Calculated properties

- monoclinic ordered Cs0.75Na2.25BO3 (Cm, #8): r²SCAN E_form -2.12 eV/atom
- cubic Ti3MoN4 (titanium molybdenum nitride) (Pm-3m, #221): r²SCAN E_form -1.50 eV/atom
- monoclinic Mg11As4Se5 (C2/m, #12): r²SCAN E_form -1.10 eV/atom
- orthorhombic Al16Cu8BiAg7S32 (Cmm2, #35): r²SCAN E_form -0.86 eV/atom